Calculated properties

crystal & space group & system & method & result \\
\hline
Ta4AlW5 & P4/mmm, #123 & (001)-plane biaxial strain: +1%, cell clamped out of plane & SevenNet-0 (machine-learned potential) & strain energy per atom 5.350 meV atom⁻¹; average in-plane stress (σ_xx + σ_yy)/2 (tensile > 0) 5.018 GPa \\
LaNiO4 & P-1, #2 & [001] axis strained uniaxially by -1% & PET-OMat-S (machine-learned potential) & strain energy per atom 0.373 meV atom⁻¹; uniaxial stress σ (positive in tension) -0.816 GPa \\
Cu2SiS3 & Cmc21, #36 & uniaxial [100] strain of +2%, laterally clamped & SevenNet-l3i5 (machine-learned potential) & strain energy per atom 2.592 meV atom⁻¹; uniaxial stress σ (positive in tension) 2.309 GPa \\
SrRu2O6 & P-31m, #162 & under biaxial strain of -3% in the (0001) plane & DFT-PBEsol & strain energy per atom 18.16 meV atom⁻¹; average in-plane stress (σ_xx + σ_yy)/2 (tensile > 0) -6.872 GPa \\
Mg2ZnO3 & Cc, #9 & (001)-plane biaxial strain: +2.4%, cell clamped out of plane & PET-OMat-S (machine-learned potential) & strain energy per atom 11.99 meV atom⁻¹; average in-plane stress (σ_xx + σ_yy)/2 (tensile > 0) 6.193 GPa \\
GaAl3PAs3 & Cm & -1% biaxial strain in the (010) plane & DFT-r2SCAN & strain energy per atom 2.360 meV atom⁻¹; average in-plane stress (σ_xx + σ_yy)/2 (tensile > 0) -1.715 GPa \\
Al2AsSb & P-4m2, #115 & [110] axis strained uniaxially by -1.5% & DFT-PBEsol & strain energy per atom 1.113 meV atom⁻¹; uniaxial stress σ (positive in tension) -0.898 GPa \\
4H-silicon carbide & - & under biaxial strain of -3.6% in the (0001) plane & PET-OMat-S (machine-learned potential) & strain energy per atom 53.21 meV atom⁻¹; average in-plane stress (σ_xx + σ_yy)/2 (tensile > 0) -24.05 GPa \\
HfTaNbC3 & Imm2 & -1.5% uniaxial strain along [100] & SevenNet-0 (machine-learned potential) & strain energy per atom 2.553 meV atom⁻¹; uniaxial stress σ (positive in tension) -4.649 GPa \\
Na2HgSiS4 & I-42m, #121 & [110] axis strained uniaxially by -4.5% & AM05 & strain energy per atom 9.435 meV atom⁻¹; uniaxial stress σ (positive in tension) -2.778 GPa \\
SrPbHf2O6 & Imm2, #44 & [001] axis strained uniaxially by -1% & DFT-PBEsol & strain energy per atom 0.980 meV atom⁻¹; uniaxial stress σ (positive in tension) -2.298 GPa \\
Mg2Hg2S3Se & R3m, #160 & under biaxial strain of -3% in the (11-20) plane & MACE-MPA-0 (machine-learned potential) & strain energy per atom 10.73 meV atom⁻¹; average in-plane stress (σ_xx + σ_yy)/2 (tensile > 0) -2.162 GPa \\
AcRhH6 & R-3m, #166 & under biaxial strain of -1% in the (0001) plane & PBEsol+SOC & strain energy per atom 1.007 meV atom⁻¹; average in-plane stress (σ_xx + σ_yy)/2 (tensile > 0) -1.502 GPa \\
Pb5SnS5Se & P3m1, #156 & (0001)-plane biaxial strain: +3.6%, cell clamped out of plane & DFT-r2SCAN & strain energy per atom 23.77 meV atom⁻¹; average in-plane stress (σ_xx + σ_yy)/2 (tensile > 0) 3.635 GPa \\
BeMg3SeTeS2 & Cm, #8 & [010] axis strained uniaxially by +1.6% & DFT-r2SCAN & strain energy per atom 1.132 meV atom⁻¹; uniaxial stress σ (positive in tension) 0.945 GPa \\
La2SeF2Cl2 & R-3m, #166 & [1-100] axis strained uniaxially by +2.4% & r2SCAN+D3(BJ) & strain energy per atom 3.807 meV atom⁻¹; uniaxial stress σ (positive in tension) 2.205 GPa \\